DFT results

hybrid DFT (HSE06) gives Pd₆NbSc in P4/mmm a near-Fermi-level density of states (DOS, window half-width ≈ 0.4 eV) of 0.292 states/eV per atom.